First-principles data

formula	space group	theory	result
Zr4W2C3P3	No. 15	DFT-r2SCAN	states at the Fermi level 0.27 per eV per atom
lanthanum zinc selenide (La2ZnSe4)	No. 11	r²SCAN+rVV10	band centre from the valence band top (filled shells, Se 4p) -2.47 eV